Computed values

crystal, space group, system, functional, remark, result
Mo, Im3̄m, "solute element Pt at the (110)-oriented free surface, unreconstructed, with the step along [1-11], on the vicinal (5 4 -1) surface with terraces 11.5 Å wide, one Pt per 8.1 Å of step, relative to Pt in place of a top-layer Mo atom in the terrace's middle", r2SCAN+rVV10 on rescaled PBEsol geometries, not checked against measurements, "site energy for substitution of a step-edge Mo atom -0.25 eV; E_site (solute replacing top-layer Mo at the step foot) 0.58 eV; site energy of the solute adsorbed at the step, with a bulk reservoir for the extra molybdenum atom 0.05 eV; energy of the terrace adatom site, with the extra Mo atom at its bulk chemical potential 0.43 eV"
BP, F4̄3m, "copper interstitial at a coherent twin boundary (CTB) lying on (111), a rotation twin, charge +1, relative to its lowest site in the bulk on the polar fault's lower-energy side", r2SCAN (VASP), not checked against measurements; uncertain by about 0.005 eV from the potential step across the fault, "site energy at 4.9 Å from the fault center toward the anion face, next to 4 P and 6 B 0.813 eV; site energy at 7.5 Å from the fault center toward the anion face, next to 4 P and 6 B 0.815 eV; E_site (8.2 Å from the fault midplane toward the anion face, neighbors: 4 B) 0.001 eV"
GaAs, F-43m, "O on As's site at the coherent twin boundary on (111), a rotation twin, charge +1, relative to its site in the bulk on the polar fault's lower-energy side", HSE06 on r2SCAN geometries (VASP), not checked against measurements; uncertain by about 0.005 eV from the potential step across the fault, relative energy of the site with local hexagonal stacking 1.2 Å from the fault midplane on the cation-face side -0.056 eV; relative defect energy ΔE at a cubic (k) site 2.1 Å from the fault mid-plane towards the anion-polar face 0.011 eV
AlN, F4̄3m, "Na interstitial at the (111) ISF, charge +1, relative to its lowest site in the bulk on the polar fault's lower-energy side", r2SCAN (VASP), not checked against measurements; uncertain by about 0.02 eV from the potential step across the fault, "relative energy of the site coordinated by 6 N and 3 Al atoms, 1.2 Å from the fault centre towards the cation-terminated face -1.035 eV; site energy at 1.4 Å from the fault center toward the anion face, next to 6 N and 3 Al -0.788 eV; relative energy of the site coordinated by 4 Al and 6 N atoms, 3.5 Å from the fault centre towards the cation-terminated face 0.036 eV; E_site (3.5 Å from the fault midplane toward the anion face, neighbors: 4 N) 0.605 eV; site energy at 4.1 Å from the fault center toward the cation face, next to 4 N 0.117 eV; site energy at 4.1 Å from the fault center toward the anion face, next to 4 Al and 6 N 0.520 eV"
C, Fd3̄m, "Li interstitial at the (111) ISF, charge +1, relative to its lowest site in the bulk", r2SCAN (VASP), not checked against measurements, relative energy of the site adjacent to 6 carbon atoms at a distance of 1.0 Å from the middle of the fault -1.038 eV; relative energy of the site adjacent to 4 carbon atoms at a distance of 2.9 Å from the middle of the fault -0.016 eV; relative energy of the site adjacent to 4 carbon atoms at a distance of 3.4 Å from the middle of the fault -0.009 eV; relative energy of the site adjacent to 4 carbon atoms at a distance of 4.9 Å from the middle of the fault -0.002 eV